Relaxed structures from a DFT study of these cases:
- bulk wurtzite AlN; stress-free
- bulk fcc Al; stress-free
- a shorted capacitor of wurtzite AlN (0001) between Al(111) electrodes; 8 cation planes thick, fcc Al strained to fit the film, abrupt single-domain model

They can include metastable forms, forms that only their symmetry keeps from distorting, and reference structures, such as a clean host or a free molecule. Many lattices were held, and may come from another functional. Learned potentials proposed many of the starting structures, and made any amorphous part.

A periodic stack of film and electrode (101 Al and 55 N atoms), relaxed in r2SCAN+rVV10 with its third lattice vector free:
156
Lattice="-1.5503 8.0558 0 -7.7517 2.6853 0 -1.1081 -0.8353 33.0902" pbc="T T T"
Al -4.66 2.748 0.03
Al -1.556 2.77 0.034
Al -3.126 5.447 0.03
N -7.766 2.758 1.855
N -4.672 2.751 1.914
N -1.553 2.757 1.916
N -6.217 5.447 1.871
N -3.118 5.455 1.914
N -7.762 8.131 1.872
N -4.667 8.126 1.871
Al -1.561 0.959 2.468
Al -6.225 3.655 2.467
Al -3.114 3.654 2.477
Al -7.758 6.344 2.479
Al -4.672 6.343 2.479
Al -1.557 6.347 2.468
Al -6.214 9.017 2.479
N -1.565 0.962 4.368
N -6.22 3.657 4.367
N -3.115 3.653 4.374
N -7.763 6.342 4.374
N -4.669 6.34 4.374
N -1.56 6.342 4.368
N -6.214 9.02 4.374
Al -7.766 2.758 4.961
Al -4.667 2.759 4.953
Al -1.563 2.756 4.954
Al -6.217 5.444 4.964
Al -3.114 5.445 4.953
Al -7.766 8.13 4.964
Al -4.665 8.128 4.965
N -7.767 2.757 6.856
N -4.668 2.758 6.852
N -1.565 2.756 6.853
N -6.217 5.443 6.859
N -3.115 5.444 6.852
N -7.767 8.128 6.859
N -4.666 8.128 6.859
Al -1.565 0.967 7.444
Al -6.216 3.652 7.444
Al -3.116 3.652 7.438
Al -7.768 6.337 7.444
Al -4.665 6.337 7.443
Al -1.566 6.338 7.443
Al -6.217 9.024 7.444
N -1.567 0.967 9.34
N -6.218 3.651 9.34
N -3.118 3.652 9.336
N -7.769 6.337 9.34
N -4.667 6.337 9.339
N -9.319 9.023 9.339
N -6.218 9.023 9.34
Al -7.769 2.756 9.927
Al -4.667 2.757 9.927
Al -1.568 2.757 9.925
Al -6.218 5.442 9.924
Al -3.117 5.442 9.925
Al -7.769 8.128 9.927
Al -4.668 8.127 9.925
N -7.769 2.755 11.823
N -4.669 2.758 11.824
N -1.569 2.757 11.822
N -6.219 5.442 11.821
N -3.119 5.443 11.822
N -7.771 8.128 11.823
N -4.67 8.126 11.823
Al -1.568 0.966 12.412
Al -6.221 3.652 12.408
Al -3.119 3.654 12.414
Al -7.769 6.337 12.405
Al -4.67 6.336 12.408
Al -9.322 9.021 12.416
Al -6.22 9.022 12.412
N -1.565 0.966 14.304
N -6.222 3.654 14.31
N -3.121 3.656 14.308
N -7.767 6.335 14.304
N -4.67 6.337 14.311
N -9.323 9.02 14.313
N -6.223 9.021 14.305
Al -7.771 2.755 14.904
Al -4.671 2.756 14.897
Al -1.569 2.757 14.894
Al -6.221 5.443 14.885
Al -3.122 5.443 14.91
Al -7.772 8.123 14.9
Al -4.668 8.133 14.895
N -7.763 2.751 16.799
N -4.682 2.754 16.781
N -1.563 2.77 16.775
N -3.144 5.448 16.813
N -7.77 8.103 16.792
N -4.658 8.135 16.779
Al -1.55 0.99 17.421
Al -3.137 3.648 17.418
Al -9.317 9.007 17.446
Al -6.218 9.003 17.407
Al -6.226 3.625 17.495
Al -7.759 6.319 17.48
Al -4.688 6.36 17.466
Al -7.833 4.959 19.887
Al -5.819 6.799 19.882
Al -2.149 0.528 20.042
Al -7.321 2.273 20.015
Al -2.711 3.209 20.046
Al -5.257 4.122 19.961
Al -3.211 5.921 20.013
Al -8.418 7.662 20.002
Al -4.765 1.407 20.051
Al -1.637 2.012 22.329
Al -6.796 3.81 22.332
Al -4.74 5.616 22.31
Al -7.318 6.492 22.293
Al -5.264 8.276 22.343
Al -4.222 2.923 22.373
Al -2.166 4.716 22.363
Al -2.668 7.39 22.398
Al -7.849 9.185 22.356
Al -3.182 1.733 24.737
Al -8.326 3.533 24.717
Al -3.685 4.398 24.742
Al -6.258 5.302 24.658
Al -8.868 6.199 24.653
Al -4.222 7.099 24.719
Al -6.794 8.008 24.698
Al -9.372 8.877 24.728
Al -5.749 2.635 24.761
Al -7.331 6.445 26.822
Al -2.138 0.561 27.028
Al -7.278 2.271 27.02
Al -3.225 5.866 27
Al -2.557 3.232 27.141
Al -5.394 4.244 27.149
Al -4.784 1.246 27.196
Al -7.711 4.535 28.694
Al -5.465 7.022 28.666
Al -8.782 7.745 28.673
Al -2.686 7.318 29.144
Al -2.825 0.496 30.622
Al -6.941 2.776 30.616
Al -5.662 5.191 30.555
Al -2.902 5.197 30.611
Al -9.195 5.576 30.564
Al -7.106 8.446 30.558
Al -4.225 2.823 30.677
N -2.679 0.152 32.496
N -7.306 2.816 32.494
N -8.88 5.515 32.473
N -5.777 5.494 32.467
N -2.684 5.491 32.491
N -7.312 8.191 32.467
N -4.222 2.819 32.618
Al -1.122 -0.761 33.026
Al -7.333 4.614 33.055
Al -8.864 7.303 33.056
Al -5.773 7.282 33.055
